Simulation summary

GGA-PBEsol predicts that SrLaPd4As4 (Cmmm) has a mean La–neighbor distance (16 nearest neighbors) of 3.327 angstrom.